Computed values

We ran SCAN on HfMo2O8 (P-3m1) and found that its average electron effective mass is 0.86 mₑ.
When Sn2GeZnO4 (#6) is calculated with GAM, the average electron effective mass is 0.35 mₑ.